DFT results

We ran a thermal average over PBEsol's bands (fitted to HSE06's, with spin-orbit coupling) on monoclinic Ag2HgSiSeS3 (Cm) and found that its electrons' conductivity mass on HSE06's bands is 0.204 mₑ.
When cation-ordered orthorhombic zinc titanium nitride is calculated with HSE06, without spin-orbit coupling, the calculated band gap in the photodiode is 3.54 eV.
We ran Boltzmann equation in the hybrid HSE06+D3 on rhombohedral AlSiS (R-3m) (temperature: 300) and found that its mean lattice thermal conductivity at 300 K by the Boltzmann equation in HSE06 is 28.70 W/(m K), its lattice thermal conductivity in its worst direction at 300 K by the Boltzmann equation in HSE06 is 4.57 W/(m K), its ratio of the best direction's lattice thermal conductivity to the worst's at 300 K by the Boltzmann equation in HSE06 is 8.92, its mean width of the phonons, as a share of their frequency, at 300 K by the Boltzmann equation in HSE06 is 0.52 % and its share of the lattice thermal conductivity that is tunnelling between modes at 300 K by the Boltzmann equation in HSE06 is 0.27 %.
When orthorhombic La2Ni2Ag intermetallic (Cmmm) is calculated with linear response in r2SCAN, the electron-phonon coupling λ is 0.60.
When monoclinic Na2MnSnS4 (sodium manganese tin sulfide) (P2/m) is calculated with DFT-HSE06, the calculated least direct gap is 0.89 eV. In experiments on NaSn0.5Mn0.5S2 (alloy, trigonal, R-3m), the band gap is 0.7 eV.
We ran Boltzmann equation in PET-MAD, on a structure that the potential relaxed and DFT didn't on cubic La2Sn2O7 (lanthanum stannate) (Fd-3m) (temperature: 300, grain: 20) and found that its mean lattice thermal conductivity at 300 K by the Boltzmann equation in a learned potential is 5.89 W/(m K), its lattice thermal conductivity in its best direction at 300 K by the Boltzmann equation in a learned potential is 5.89 W/(m K), its lattice thermal conductivity in its worst direction at 300 K by the Boltzmann equation in a learned potential is 5.89 W/(m K), its ratio of the best direction's lattice thermal conductivity to the worst's at 300 K by the Boltzmann equation in a learned potential is 1.00, its mean lattice thermal conductivity with one isotope of each element at 300 K by the Boltzmann equation in a learned potential is 5.91 W/(m K) and its mean width of the phonons, as a share of their frequency, at 300 K by the Boltzmann equation in a learned potential is 2.11 %.
We ran DFT-r2SCAN on monoclinic Pb3GeO5(100) surface (P2_1) and found that its surface energy is 0.4 J/m2.
We ran DFT-r2SCAN on a (211) slab of cubic Ti2Pt intermetallic (Fd-3m) and found that its surface energy is 2.2 J/m2.